DFT results

crystal & symmetry & method & bulk modulus B0 [GPa] \\
\hline
trigonal IrFeSrSe6 & No. 149 & DFT (PBEsol) & 53 \\